Calculated properties

Q: What does r²SCAN give for oxygen-site carbon in bixbyite indium sesquioxide [Ia-3] (μ_tot(q = +6) = 0 μB, μ_tot(q = +5) = 1 μB) (remark: it has rearranged away from the named sites; one charge is never the lowest (negative U); an unsure charge correction; the host also self-traps holes; from an extrapolated curve; such barriers missed their lab check, and real ones can be far lower)?
A: The Marcus barrier for valence-band hole capture by the +5 charge state is 0.03 eV.

Q: What does ωB97M-V//ωB97X-D3(BJ) give for the gas-phase ligand exchange Al(C2H5)3 + SiCl(CH3)3 → Al(C2H5)2Cl + Si(CH2CH3)(CH3)3?
A: The quantum tunnelling correction factor at 100 °C from the Eckart model for the highest transition state is 1, the quantum tunnelling correction factor at 200 °C from the Eckart model for the highest transition state is 1, the quantum tunnelling correction factor at 300 °C from the Eckart model for the highest transition state is 1 and the quantum tunnelling correction factor at 400 °C from the Eckart model for the highest transition state is 1.

Q: What does r²SCAN give for an O atom (bonded to 4 In; 3.72 Å from the defect) at an O vacancy holding one H (charge -1; as H on metal; the missing O was bonded to 2 In, 1 Ga and 1 Zn; nearest metals Zn at 2.0 Å, Ga at 2.1 Å, In at 2.3 Å, In at 2.5 Å and In at 3.2 Å) in In-Ga-Zn oxide (amorphous, 3:1:1 metal atomic ratio) (remark: not checked against measurements; a learned potential made the glass; it may ionize in a larger cell; metals trap two of the electrons, and in HSE06 such forms are almost never as stable as charge +1; without the cell's charged background, about 0.2 eV higher per unit of positive charge; with the core hole its sign may differ)?
A: The initial-state O 1s core-level shift (CLS) from the mean O binding energy in the defect-free film is -0.37 eV and the change in the atom's initial-state O 1s binding energy on introducing the defect is -0.04 eV.

Q: What does r²SCAN give for interstitial Ti at the Frank partial of vacancy type in Si [Fd-3m] (Burgers vector 1/3⟨111⟩, line along ⟨110⟩, fault plane (111), core structure: 5/7 ring, with every atom fourfold, one defect per 15.4 Å of line) (remark: an electronic state is unsure)?
A: The nearest-neighbor distance of Ti at the dislocation core, charge state +1 is 2.42 Å, the Loewdin partial charge of the titanium atom at the dislocation core, for overall defect charge +1 is 0.59 e, the local magnetic moment of Ti at the dislocation core, charge state +1 (Hirshfeld partitioning) is 0.61 μB, the distance from the dislocation core center to the most stable site, q = +1 is 1.8 Å and the ΔV/V (Voronoi) of its most favorable site in the clean core (q = +1) is 2.8 %.

Task: estimate the harmonic transition-state theory on RPBE//rev-vdW-DF2 result for the dissociation of adsorbed N2H4 into 2 adsorbed NH2 on Rh(111) with 3.0 preadsorbed PF3 per nm² (in-plane cell area 1.01 nm²).
Answer: log10 of the forward rate constant in s⁻¹ at 200 °C 9.1, log10 of the forward rate constant in s⁻¹ at 300 °C 9.9, log10 of the forward rate constant in s⁻¹ at 400 °C 10.5 and log10(k_rev/s⁻¹) at 300 °C, per site at unit coverages -0.6

Q: What does harmonic transition-state theory on optB88-vdW//rev-vdW-DF2 give for H transfer from adsorbed CH3CH(CH3)OH to the surface, leaving adsorbed CH3CH(CH2)OH, on Ru(0001) already bearing 1.9 MeCp ligands per square nanometer (in-plane cell area 1.59 nm²) (remark: the same calculation in rev-vdW-DF2 missed its lab check on clean surfaces' barriers; may be too fast, as any rise to the separated fragments isn't counted)?
A: The log10 of the forward rate constant in s⁻¹ at 200 °C is 4.4, the log10 of the forward rate constant in s⁻¹ at 300 °C is 5.8 and the log10 of the forward rate constant in s⁻¹ at 400 °C is 6.7.

Q: What does LAK on r2SCAN geometries give for an In atom (bonded to 6 O; 3.87 Å from the defect) at an O vacancy with one H 2.9 Å away (charge -1; as H on metal; the missing O was bonded to 1 In and 2 Ga; the metals nearest to the vacant site are Ga at 1.4 Å, Ga at 1.6 Å, In at 2.2 Å, Ga at 2.8 Å and Ga at 3.5 Å) in amorphous In-Ga-Zn oxide (In:Ga:Zn = 2:3:1) (remark: such values missed their lab check, which had only other elements; a learned potential made the glass; metals trap two of the electrons, and in HSE06 such forms are almost never as stable as charge +1)?
A: The ¹¹⁵In nuclear quadrupole coupling constant (C_Q) is 297 MHz.

Q: What does r2SCAN+rVV10 give for the reaction Ti-O + HF → Ti-F + H-O of one molecule with one Ti-O bond in a-SrTiO3 (for cleavage of one typical 1.8 Å bond between the Ti under attack (bound to 4 O) and the departing O (bound to 1 Ti and 3 Sr, at 109°, 114° and 124° to that bond)) (remark: this method missed its lab check on reaction energies; a learned potential made the glass; other bonds change too; the search is unsure in glasses with a metal; the molecule falls apart with no barrier; the attacked bond doesn't fully break)?
A: The E(product) − E(empty glass) − E(free molecule) is -0.96 eV.

Task: estimate the HSE06 result for the boron–oxygen complex (B(Si)–O(N)) in disilicon dinitride oxide [Cmc21] (lowest-energy structure taken separately for each charge) (remark: not checked against measurements).
Answer: V_rel (q = 0) -6.5 Å3, slope of the defect formation energy versus biaxial strain in the (001) plane (tensile positive) for charge state 0 75 meV/% and strain derivative of the defect formation energy under uniaxial tension along [100], charge state 0 40 meV/%

Task: estimate the r2SCAN with half a core hole result for the mean spectrum of 8 random O atoms in a-GaZnO (Ga:Zn = 2:1) (defect-free, melt-quenched sample 2, broadened by 1 eV, energy scale aligned to the experimental peak of ZnO) (remark: such values missed their lab check; a learned potential made the glass).
Answer: O K-edge absorption onset at a cross section of 0.25 Mb 532.54 eV, absorption-weighted mean photon energy ⟨E⟩ at the O K edge from 528 to 548 eV 539.12 eV and photon energy at the only peak of the oxygen K-edge X-ray absorption spectrum 536.0 eV

Q: What does r2SCAN+rVV10 give for a surface Ge atom (bonded to 3 Si, and to Al of the adsorbate; 0.3 Å below the adsorbate-free surface's top heavy atom) beside reacted AlMe2(OiPr) (split into C4H10AlO (on Ge and Si) and CH3 (on Si)) on uncovered (100) face of Si0.5Ge0.5, reconstructed into asymmetric dimers with primitive (2×2) periodicity (θ = 0.82 nm⁻²) (remark: one random arrangement of the alloy; other products may be lower)?
A: The length of the shortest germanium–silicon bond is 2.42 Å, the largest bond length d(Ge–Si) is 2.55 Å and the Ge–Al(ads) bond length is 2.41 Å.

Task: estimate the HSE06 (partly with r2SCAN force constants) + T-matrix and Boltzmann transport result for zinc-site manganese in IGZO [R3m] (ordered cell, 1 × 10²⁰ defects per cm³, each with charge +1 and 4 unpaired electrons, no phonon scattering by free carriers) (remark: the same calculation in r2SCAN missed its lab check on dopants that give free carriers; the defect's scattering is probably a little low; leaves out scattering by the defect's spin or reorientation; the real, disordered material conducts heat much less well).
Answer: in-plane (⊥ c) lattice thermal conductivity at 300 K 25.0 W m⁻¹ K⁻¹ and lattice contribution to the thermal conductivity in the c direction at 300 K 16.8 W m⁻¹ K⁻¹

Q: What does PBEsol give for the band of the Si-O stretch of OH bonded to Si (mixed with the bend of OH bonded to Si; motion of the slab's own bonds; 9 modes per cell) at the reacting site after the step O-H* + HfCl4 → O-HfCl3* + HCl on 4H-SiC(0001), with one OH on each top Si atom (1.0 nm² cell) (remark: not checked against measurements; an idealized termination; the product may have lower forms)?
A: The surface-normal component of the infrared intensity per cell is 75 km/mol.

Q: What does r²SCAN give for ZnO (P63mc) with Y on 1.39% of the Zn sites (5.9×10²⁰ cm⁻³) (periodic array of neutral dopants, at the undoped r2SCAN lattice, no spin-orbit coupling) (remark: not checked against measurements)?
A: The Ω_cell × rms electron–dopant matrix element M_kk′ for k and k′ 0.40 Å⁻¹ apart at 0.54 eV from the band edge is 31 eV Å³.

Task: estimate the LC-ωPBE-D3(BJ)/SMD//B3LYP-D4 result for the aqueous cleavage of the Ti-O bond of TiF3-OSi(OH)3 (a cluster model of a silicate of Ti) by HCl (3 further explicit waters, etchant at 1 mol/L, its parts already together, a path on which the metal first binds the new group) (remark: this method missed its lab check; no saddle was found, so a constrained structure stands in for it; includes the metal's uptake of water; the metal may hold too few waters; forms with a further bridge, which can be much lower, were left out).
Answer: relative Gibbs energy of TS3 (Ti-O scission, 25 °C, separated reactants = 0) 12.8 kJ/mol

Task: estimate the HSE06 on r2SCAN+rVV10 geometries result for polar o-HfO2 with 6.25% of the cations replaced by Li and 4.69% of the O sites left vacant as compensation (zero pressure, one Hf30Li2O61 SQS) (remark: not checked against measurements).
Answer: calculated E_g (counting any defect levels) 5.7 eV

Q: What does PBEsol give for the band of the N-H stretch of hydrogen-bonded NH2 bonded to Hf and Si (one mode per cell) at the reacting site after the step N-HfCl2(NH2)* + NH3 → N-HfCl(NH2)2* + HCl (earlier: HfCl4 binds at N-H and loses Cl as HCl, then NH3 replaces the grafted group's Cl with NH2, releasing HCl) on β-Si3N4(0001) with 6.0 NH2 and 6.0 NH per nm² (1.5 nm² cell) (remark: not checked against measurements; the product may have lower forms; rough, from few k-points)?
A: The IR intensity per cell summed over both in-plane directions is 540 km/mol.

Task: estimate the ωB97M-V//ωB97X-D3(BJ) result for gaseous VCl3(NiPr2) (name: trichloro(diisopropylamido)vanadium).
Answer: V 3d character of the excess-electron orbital in the relaxed anion 57 %, N 2p character of the excess-electron orbital in the relaxed anion 22 %, Cl 3p character of the excess-electron orbital in the relaxed anion 14 % and root-mean-square (RMS) radius of the orbital occupied by the extra electron in the geometry-optimized anion 1.6 Å

Q: What does rev-vdW-DF2//r2SCAN+rVV10 give for the reaction O-SiHCl2* + H2O2 → O-SiCl2(OH)* + H2O (oxidant's insertion; following O-H* + SiHCl3 → O-SiHCl2* + HCl; the grafted Si is bonded to one O of the surface) on OH-terminated α-cristobalite SiO2(101) with 4.9 OH nm⁻² as single silanols (in-plane supercell area of 1.63 nm²) (remark: not checked against measurements; a lower path may exist)?
A: The E_act (adsorbed reactants → TS) is 0.66 eV, the energy of the activated complex with the isolated reactants taken as zero is 0.00 eV, the reverse energy barrier from the product state before desorption is 4.78 eV and the overall energy barrier including desorption (largest rise from any state to a subsequent one) is 0.99 eV.

Q: What does HISS give for indium-site nickel in zincblende indium monophosphide (μ_tot(q = 0) = 3 μB, μ_tot(q = -1) = 2 μB) (remark: this method missed its lab check)?
A: The charge-state transition level (0/-) referenced to the VBM is 0.12 eV and the charge-state transition level (0/-) under the CBM is 1.61 eV.
In experiments on InP (F-43m), the defect level above the valence band is 0.48 eV (for Ni, first acceptor, substitutional, DLTS).

Q: What does r²SCAN give for polar o-Hf0.5Zr0.5O2 co-doped on the cation sublattice with Ba (3.12%) and Ta (6.25%) (σ = 0, Zr15Hf14Ta2BaO64 SQS (one configuration), homogeneous P reversal through P4_2/nmc) (remark: not checked against measurements; the band's highest image may be no saddle)?
A: The ΔE_sw (switching barrier) is 52.5 meV per formula unit.

Task: estimate the r2SCAN molecular dynamics result for the recoil ejection of HfBr2 from the surface of m-HfO2(001), bare and reconstructed, then with O replaced by 2 Br at 2.8 per nm² (outward-normal kick to the whole HfBr2 group incl. shared ligands, 3 Hf-O and 2 Br-Hf bonds to the surface, Hf 2.47 Å below the highest atom, 1.06 nm² cell, 0 K, one trajectory, 11.77 eV recoil, departing fragment = kicked atoms plus ligands that stayed on them, minus any that broke away) (remark: may be off, as the trajectory didn't conserve energy well).
Answer: inward force on the departing fragment at 20.04 fs 5.13 eV/Å, inward force on the departing fragment at 44.04 fs 5.79 eV/Å, inward force on the departing fragment at 71.04 fs 3.55 eV/Å, inward force on the departing fragment at 104.04 fs 3.57 eV/Å, inward force on the departing fragment at 146.04 fs 2.40 eV/Å and inward force on the departing fragment at 203.04 fs 0.32 eV/Å

Q: What does r²SCAN give for a Ga atom (bonded to 4 O; 3.44 Å from the defect) at an O vacancy holding one H (charge +1; as H on metal; the missing O was bonded to 2 In and 2 Ga; nearest metals Ga at 1.8 Å, Ga at 2.1 Å, In at 2.5 Å, In at 2.6 Å and In at 3.6 Å) in In-Ga-Zn oxide (amorphous, 3:2:1 metal atomic ratio) (remark: such values missed their lab check; a learned potential made the glass)?
A: The ⁷¹Ga quadrupolar coupling constant C_Q is 17.5 MHz and the EFG asymmetry parameter η is 0.10.

Task: estimate the transition-state theory on ωB97M-V//r2SCAN+rVV10 result for the ligand transfer F* + AlCl(CH3)2 → CH3* + AlFCl(CH3), which hands CH3 to the added Zr atom (originally bonded to 6 F) on β-ZrF4(100) slab with one ZrF4 unit added (surface area of 1.54 nm² per cell) (remark: r2SCAN+rVV10 missed its lab check on barriers; a higher saddle may lie on the way; a lower path may exist; a surface atom is also pulled from its site; the products lie above the transition state).
Answer: common logarithm of the reaction frequency per free site in s⁻¹ at 350 °C, gas supplied at 1 Torr 1.2, log10 of the rate coefficient in s⁻¹ for crossing the activation barrier from the adsorbed state, 150 °C -2.2, log10 of the rate coefficient in s⁻¹ for crossing the activation barrier from the adsorbed state, 250 °C 0.3 and log10 of the rate coefficient in s⁻¹ for crossing the activation barrier from the adsorbed state, 350 °C 2.0